First-principles data

HgPSe₂ (No. 166), under 0.5 GPa pressure by r2SCAN meta-GGA => density of states within about 0.2 eV of the Fermi energy 0.460 states/eV per atom, average Fermi velocity 7.099 10⁵ m/s
half-Heusler MnPdSb (F-43m) by DFT (PBEsol) => density of states within about 0.2 eV of the Fermi energy 0.308 states/eV per atom, average Fermi velocity 7.425 10⁵ m/s, degree of spin polarisation around EF 50.05 %, largest local spin magnetic moment μ_spin 3.824 μB; vs experiment: ordered moment = 3.95 μB (half-Heusler, for Mn, spin moment only, XMCD sum rules)
TaMoS₄ (No. 187), applied [1-100]–[11-20] shear of +0.75% by DFT-LDA => density of states within about 0.2 eV of the Fermi energy 0.392 states/eV per atom, energy relative to the unstrained structure 0.245 meV atom⁻¹, tangential stress 0.598 GPa
WVC₂ (No. 25), biaxial ε∥ = -1.5%, (100) plane by revPBE => density of states within about 0.2 eV of the Fermi energy 0.736 states/eV per atom, average Fermi velocity 3.006 10⁵ m/s, energy relative to the unstrained structure 9.533 meV atom⁻¹, mean biaxial stress (tension positive) -10.51 GPa
ordered Hf₀.₄Zr₀.₆C (No. 166), biaxial ε∥ = +0.5%, (10-10) plane by RPBE => density of states within about 0.2 eV of the Fermi energy 0.148 states/eV per atom
InAlO₃ (No. 221) by DFT (PBE) => density of states within about 0.2 eV of the Fermi energy 0.268 states/eV per atom, isotropic shear modulus μ (Hill approximation) 80.76 GPa, aggregate Young's modulus Y (VRH) 210.3 GPa, c11 262.1 GPa, c12 135.0 GPa, c44 94.76 GPa
HfTiN2 (P-6m2) by revPBE => density of states within about 0.2 eV of the Fermi energy 0.283 states/eV per atom
TiVO₄ (No. 119) by optB88-vdW => density of states within about 0.2 eV of the Fermi energy 0.542 states/eV per atom, degree of spin polarisation around EF 95.41 %, largest local spin magnetic moment μ_spin 0.958 μB
NiZnGa₄ (No. 12), biaxial ε∥ = -2.25%, (001) plane by WC => density of states within about 0.2 eV of the Fermi energy 0.321 states/eV per atom
MoW₂N₃ (No. 139), under 2 GPa pressure by r2SCAN meta-GGA => density of states within about 0.2 eV of the Fermi energy 0.290 states/eV per atom
Hf2S (P63/mmc) by DFT-LDA (remark: doubtful: the average over energy may be far from the value at the Fermi level itself, and can even change the other way) => density of states within about 0.2 eV of the Fermi energy 0.414 states/eV per atom
SrCaCd₄Bi₄ (No. 10) by DFT (PBEsol) (remark: doubtful: the average over energy may be far from the value at the Fermi level itself, and can even change the other way) => density of states within about 0.2 eV of the Fermi energy 0.047 states/eV per atom
NbW (Cmmm), at 12 GPa by SCAN => density of states within about 0.2 eV of the Fermi energy 0.546 states/eV per atom
CoNiRhAl (No. 119) by PW91 => density of states within about 0.2 eV of the Fermi energy 1.007 states/eV per atom, average Fermi velocity 2.585 10⁵ m/s, degree of spin polarisation around EF -45.47 %, largest local spin magnetic moment μ_spin 1.246 μB
Tl₂NiSnTe₄ (No. 121) by revPBE => density of states within about 0.2 eV of the Fermi energy 0.796 states/eV per atom, degree of spin polarisation around EF -23.79 %, largest local spin magnetic moment μ_spin 0.455 μB
Ti₂WCN₂ (No. 156) by DFT (PBE) => density of states within about 0.2 eV of the Fermi energy 0.450 states/eV per atom